First-principles data

Formula, Symmetry, Case, Functional, Remark, Result
cubic AlB3N4, #215, "substitutional Ga impurity at the B site, on 1 of 12 sublattice sites", RS-DDH, -, theoretical widest gap near the Fermi level 5.301 eV; theoretical gap between filled and empty levels 5.301 eV
orthorhombic Mg2O7SrTi2, #44, "neutral O vacancy (next to 1 Mg and 2 Ti), periodic cell with 24 atoms", GGA-PBEsol, "doubtful: the moment doesn't fit the electron count, so bands are partly filled on this k-mesh", theoretical widest gap near the Fermi level 1.982 eV; theoretical gap between filled and empty levels 0.000 eV
monoclinic GeO6Ti2, #15, "substitutional Ga impurity at the Ge site, on 1 of 4 sublattice sites", mBEEF, -, theoretical widest gap near the Fermi level 4.098 eV; theoretical gap between filled and empty levels 0.000 eV
orthorhombic Cs2PdS2, #71, "substitutional Cl impurity at the S site, on 1 of 14 sublattice sites", evGW@r2SCAN, -, theoretical widest gap near the Fermi level 1.959 eV; theoretical gap between filled and empty levels 1.959 eV
monoclinic Cl6HOs, #12, "substitutional Mn impurity at the Os site, on 1 of 4 sublattice sites", HSE, -, theoretical widest gap near the Fermi level 0.948 eV; theoretical gap between filled and empty levels 0.226 eV; net spin moment of the cell 1 μB; largest spin moment on one atom 3.031 μB
Ga7BAs4Sb4, Amm2, "Fe substituting for Ga (site 3 of 5), 1 in 14", HSE, "doubtful: the moment doesn't fit the electron count, so bands are partly filled on this k-mesh", theoretical widest gap near the Fermi level 0.573 eV; theoretical gap between filled and empty levels 0.000 eV; net spin moment of the cell 3.251 μB; largest spin moment on one atom 3.355 μB
trigonal AlB2GaN4, #156, "substitutional Ge impurity at the Ga site (site 1 of 2), 25% Ge substitution", HSE, doubtful: the cell isn't fully relaxed, theoretical widest gap near the Fermi level 0.702 eV; theoretical gap between filled and empty levels 0.649 eV; net spin moment of the cell 1 μB; largest spin moment on one atom 0.206 μB
scheelite-type strontium molybdate, #88, -, DD-r2SCANH, -, theoretical widest gap near the Fermi level 6.586 eV; theoretical gap between filled and empty levels 6.586 eV
Hg2Zn2OF6, Fd-3m, "neutral Hg-on-Zn antisite, 44-atom cell", HSE, -, theoretical widest gap near the Fermi level 2.405 eV; theoretical gap between filled and empty levels 2.405 eV
Sr3NiIrO6, R-3c, -, r²SCAN, -, theoretical widest gap near the Fermi level 0.798 eV; theoretical gap between filled and empty levels 0.160 eV
cubic N2RbV, #227, -, HSE, doubtful, theoretical widest gap near the Fermi level 1.319 eV; theoretical gap between filled and empty levels 1.319 eV
triclinic AlAs4In5Sb2, #1, -, HSE, -, theoretical widest gap near the Fermi level 0.371 eV; theoretical gap between filled and empty levels 0.371 eV